First-principles data

AgInTe₂ (space group I4̄2d, #122) was studied in DFT-HSE06, where its calculated band gap equals 1.0 eV. Experimentally, it has a band gap of 1.0 eV (bulk).
La2FeZnO6 (space group R-3) (at 10 GPa) was studied in DFT-HSE06, where its volume equals 11 Å³ per atom.
Within DFT-HSE06, LaCuAlSi2 (space group I4mm) (on the lattice of LaPtAlSi2) is found to have a calculated band gap of 0.0 eV.
Mg₂Pt (space group C2/c, #15) was studied in DFT-PBEsol, where its electron-phonon resistivity at 300 K equals 9 μΩ cm.
Within DFT (LDA), Y3ZnAlIn (space group I4/mmm) (remark: doubtful: it includes the strain energy of another functional's geometry) is found to have an enthalpy of mixing ΔH_mix from the P4/mmm end members Y₃ZnAl₂ and Y₃ZnIn₂ of 9.514 meV/atom.
YScInN3 (space group Imm2) (-1.5% biaxial strain in the (001) plane, other dimensions held) was studied in DFT-PBEsol, where its calculated band gap equals 1.1 eV.
Within DFT-HSE06, LuAlO₃ (space group P2₁/m, #11) is found to have a calculated band gap of 5.9 eV.
FeRhCu₄ (space group Amm2, #38) was studied in MACE-MPA-0 (machine-learned potential), where its formation energy equals 0.1 eV/atom.